Simulation summary

Crystal & Symmetry & Method & Calculated energy difference ΔE (absorption onset minus band gap) [eV] & Photon energy at which the direct absorption coefficient reaches 10 μm⁻¹ [eV] & Direct absorption coefficient at 589 nm [per μm] & Limiting efficiency of a 0.5-micrometre-thick solar cell based on the direct absorption spectrum [%] \\
\hline
triclinic C10H12MoO2S4 & P-1 & r²SCAN+rVV10 shifted to the HSE06 gap & 0.00 & 1.84 & 18 & 26.3 \\